Simulation summary

An O atom (neighbours Ga at 1.87 Å (which has 4 O), Zn at 2.09 Å (4 O), In at 2.15 Å (5 O), In at 2.27 Å (6 O); 2.25 Å from the defect) at an O vacancy (charge +2; the missing O was bonded to 2 In, 1 Ga and 1 Zn; nearest metals In at 2.0 Å, Zn at 2.1 Å, Ga at 2.3 Å, In at 2.8 Å and In at 2.8 Å) in amorphous InGaZnO₄ cooled from the melt at 3 K/ps (broadened by 1 eV, energy scale aligned to the experimental peak of ZnO) was studied in r2SCAN with half a core hole (remark: such values missed their lab check; a learned potential made the glass; includes a lasting rearrangement of the glass), where its O K-edge absorption onset at a cross section of 0.25 Mb equals 531.95 eV, its centroid energy of the O K-edge absorption spectrum between 528 and 548 eV equals 538.72 eV, its X-ray absorption peak energy E_p (O K edge, 1st of 2 peaks) equals 535.3 eV and its E_peak (O K-edge XAS, 2nd of 2 peaks) equals 538.4 eV.